DFT results

Within transition-state theory on r²SCAN+rVV10 (no better than guessing on published processes), the initial uptake of tetrakis(dimethylamido)hafnium after the inhibitor butanal (100 Pa; a layer with a one-molecule gap in each cell wherever it stays) on adsorbate-free W(110) against non-crystalline Si<sub>3</sub>N<sub>4</sub> with 4.3 NH<sub>2</sub> and 4.3 NH per square nanometre (precursor at 10 Pa) (remark: this method missed its lab check on sticking probabilities; first steps on ideal surfaces, not a film's selectivity; one patch of a glass that a learned potential made; the limits are for a further step that takes 1 s or no time; the slab has a lower form; this approach missed its lab check on selectivity; uptake on W(110) may be too high) is found to have a lower limit of log10 of the uptake rate on W(110) over that on Si3N4 (150 °C) of -3.3, a lower limit of log10 of the uptake rate on W(110) over that on Si3N4 (250 °C) of -3.1, a lower limit of log10 of the uptake rate on W(110) over that on Si3N4 (350 °C) of -2.7, a upper limit of log10 of the uptake rate on W(110) over that on Si3N4 (150 °C) of -0.4, a upper limit of log10 of the uptake rate on W(110) over that on Si3N4 (250 °C) of -0.7 and a upper limit of log10 of the uptake rate on W(110) over that on Si3N4 (350 °C) of -0.7.